Calculated properties

MgPdAu6 (I4/mmm), (100) surface, 6.0 Å film by GGA-PBEsol → surface formation energy 1.34 J/m^2
monoclinic Ca$_2$Pd$_6$Ga(001) (#12), 5.9 Å thick by MS-PBEl (remark: doubtful: it includes the strain energy of another functional's geometry) → surface formation energy 0.90 J/m^2
cubic Ca$_2$PtPd(110) (#225), 9.7 Å thick by r²SCAN → surface formation energy 0.86 J/m^2
MgBe2Se3 (Cc), (010) surface, 11.5 Å film by revTPSS (remark: doubtful: it includes the strain energy of another functional's geometry) → surface formation energy 0.48 J/m^2